Computed values

* stishovite (silica): DFT (PBEsol) (remark: doubtful) energy relative to the Ima2 structure 56.30 meV/atom